Simulation summary

compound	symmetry	functional	result
Ga8SeS7	Cm	rev-vdW-DF2	mean distance from Se to its 3 nearest neighbours 2.450 Å; mean distance from S to its 3 nearest neighbours 2.354 Å
Sn2TiS2Te2Se2	C2/m, monoclinic	r2SCAN+D3(BJ)	mean distance from Se to its 3 nearest neighbours 2.630 Å; mean distance from Te to its 3 nearest neighbours 2.871 Å
ordered TaSe0.75S1.25	Cm, monoclinic	r2SCAN+D3(BJ)	mean distance from Se to its 3 nearest neighbours 2.590 Å; mean distance from S to its 3 nearest neighbours 2.464 Å
Sb2AsSe2	C2/m, monoclinic	r2SCAN+D3(BJ)	mean distance from Se to its 3 nearest neighbours 2.790 Å
Hf5Se8	C2/m	r2SCAN	mean distance from Se to its 3 nearest neighbours 2.681 Å
BiSc3Se6	P21/m, monoclinic	r2SCAN	mean distance from Se to its 3 nearest neighbours 2.750 Å
In6Ga2Te5SeS2	Cm	rev-vdW-DF2	mean distance from Se to its 3 nearest neighbours 2.579 Å; mean distance from Te to its 3 nearest neighbours 2.806 Å
AlAgSiTe3Se	P1, triclinic	HSE06	mean distance from Se to its 3 nearest neighbours 2.481 Å